Computed values

Calculations on rhombohedral Al2AsSb (R3m) (uniaxial strain ε = +3% along [0001]) with PBEsol on HSE06 bands + SOC yield a directionally averaged electron mobility at room temperature of 3343 cm² V⁻¹ s⁻¹, a μ_n (∥ stress, 300 K) of 3202 cm² V⁻¹ s⁻¹, a μ_n (⊥ stress, avg., 300 K) of 3413 cm² V⁻¹ s⁻¹, an orientation-averaged mobility of holes at room temperature of 610.7 cm² V⁻¹ s⁻¹, a hole mobility along the stress direction at room temperature of 108.7 cm² V⁻¹ s⁻¹ and a μ_p (⊥ stress, avg., 300 K) of 861.6 cm² V⁻¹ s⁻¹.
With PBEsol on HSE06 bands + SOC, we obtain for hexagonal zinc sulfide a directionally averaged electron mobility at room temperature of 437.8 cm² V⁻¹ s⁻¹, an electron mobility perpendicular to the c axis at room temperature of 425.3 cm² V⁻¹ s⁻¹, an electron mobility μ_e in the c direction at room temperature of 462.9 cm² V⁻¹ s⁻¹, a μ_n (∥ stress, 300 K) of 425.3 cm² V⁻¹ s⁻¹, a μ_n (⊥ stress, avg., 300 K) of 444.1 cm² V⁻¹ s⁻¹ and an orientation-averaged mobility of holes at room temperature of 37.06 cm² V⁻¹ s⁻¹. Experiment gives ZnS (phase not stated) an electron mobility of 0.014 m²/(V s) (293 K) and a hole mobility of 10 cm²/(V s) (single crystal, 300 K). Experiment gives ZnS (wurtzite, P63mc) an electron mobility of 165 cm²/(V s) (along c, drift mobility). Experiment gives ZnS (α, wurtzite, P63mc) an electron mobility of 165 cm²/(V s) (in the basal plane).
Calculations on wurtzite indium nitride (shear strain of +1.8% between the [1-100] and [11-20] directions) with PBEsol on HSE06 bands + SOC yield a directionally averaged electron mobility at room temperature of 5586 cm² V⁻¹ s⁻¹. As measured, InN (wurtzite, P63mc) has an electron mobility of 3200 cm²/(V s) (298 K, low doping).
With PBEsol on HSE06 bands + SOC, we obtain for trigonal CaMg2Te3 (P-3m1) a directionally averaged electron mobility at room temperature of 136.9 cm² V⁻¹ s⁻¹, an electron mobility perpendicular to the c axis at room temperature of 137.9 cm² V⁻¹ s⁻¹, an electron mobility μ_e in the c direction at room temperature of 134.7 cm² V⁻¹ s⁻¹, an orientation-averaged mobility of holes at room temperature of 45.21 cm² V⁻¹ s⁻¹, a basal-plane hole mobility at room temperature of 35.26 cm² V⁻¹ s⁻¹ and a c-axis μ_p at room temperature of 65.10 cm² V⁻¹ s⁻¹.
With PBEsol on HSE06 bands + SOC, we obtain for tetragonal Ca2KRbSb2 (P4mm) a directionally averaged electron mobility at room temperature of 81.28 cm² V⁻¹ s⁻¹, an electron mobility perpendicular to the c axis at room temperature of 85.49 cm² V⁻¹ s⁻¹ and an electron mobility μ_e in the c direction at room temperature of 72.88 cm² V⁻¹ s⁻¹.
Calculations on cubic AgAsSr2 (Fm-3m) with PBEsol on HSE06 bands + SOC yield a directionally averaged electron mobility at room temperature of 442.3 cm² V⁻¹ s⁻¹ and an orientation-averaged mobility of holes at room temperature of 708.0 cm² V⁻¹ s⁻¹.
Calculations on ZnWN2 (P63/mmc) (-0.75% biaxial strain in the (10-10) plane) with PBEsol on HSE06 bands + SOC yield a directionally averaged electron mobility at room temperature of 102.8 cm² V⁻¹ s⁻¹, a 300 K electron mobility averaged within the strain plane of 110.4 cm² V⁻¹ s⁻¹, an electron drift mobility at room temperature, perpendicular to the strain plane of 87.47 cm² V⁻¹ s⁻¹, an orientation-averaged mobility of holes at room temperature of 84.65 cm² V⁻¹ s⁻¹, a mean μ_p within the strained plane at room temperature of 82.32 cm² V⁻¹ s⁻¹ and a hole mobility μ_h normal to the plane of strain at room temperature of 89.31 cm² V⁻¹ s⁻¹.
Calculations on K2Ca2BiAs (P4mm) with PBEsol on HSE06 bands + SOC yield a directionally averaged electron mobility at room temperature of 145.6 cm² V⁻¹ s⁻¹, an electron mobility perpendicular to the c axis at room temperature of 153.6 cm² V⁻¹ s⁻¹ and an electron mobility μ_e in the c direction at room temperature of 129.6 cm² V⁻¹ s⁻¹.